## MgO (magnesium oxide) (Fm-3m, No. 225), substitutional In on the Mg site
r2SCAN results
number of unpaired electrons in the +1 charge state: 0.0
number of unpaired electrons in the 0 charge state: 1